Simulation summary

SevenNet-l3i5+D3(BJ) (machine-learned potential) predicts that K2CdF2Br2 (P4/mmm, #123) has a volume of 27.2 Å³/atom.
PBE predicts that InGa5P4 (R3m) has a volume of 22.5 Å³/atom.
rev-vdW-DF2 predicts that Pb2ZnSe3 (I4/mmm, #139) has a volume of 26.5 Å³/atom.
PBE gives ordered In0.5GaAl0.5O3 (R3, #146) a volume of 10.4 Å³/atom.